amorphous InGaZnO4 (a-InGaZnO4), O atom (neighbours Ga at 1.86 Å (which has 4 O), Ga at 1.92 Å (5 O), Zn at 2.20 Å (5 O), In at 2.22 Å (6 O)), pristine, quenched model 3, 1 eV broadening, energies calibrated against the measured ZnO peak by r2SCAN with a full core hole (remark: not checked against measurements; a learned potential made the glass) => peak cross-section of the O K-edge absorption (1st of 3 peaks) 1.44 Mb, peak cross-section of the O K-edge absorption (2nd of 3 peaks) 0.95 Mb, peak cross-section of the O K-edge absorption (3rd of 3 peaks) 0.44 Mb